First-principles data

| Formula | Symmetry | System | Theory | Volume [Å³ per atom] |
|---|---|---|---|---|
| La2SnO2 | I4/mmm | - | DFT (PBEsol) | 23.1 |
| In3Al2P5 | R3m | - | r2SCAN meta-GGA | 23.5 |
| AuPb4P2 | C2/m, No. 12 | - | rev-vdW-DF2 | 29.5 |
| NbRu2Al3 | P4/mmm, No. 123 | - | MS-PBEl | 14.5 |
| Mo2InGaO8 | Imm2, No. 44 | at a pressure of 5 GPa | r2SCAN meta-GGA | 11.1 |
| Zn2Hg3S2Te3 | Imm2, No. 44 | at a pressure of 6 GPa | r2SCAN meta-GGA | 22.0 |
| HfIr | P4/mmm, No. 123 | - | HSE06 hybrid DFT | 17.1 |
| W2MoSe6 | P-6m2, No. 187 | +1.5% isotropic strain within the (0001) plane | PET-MAD-S 1.6+D3(BJ) (machine-learned potential) | 21.8 |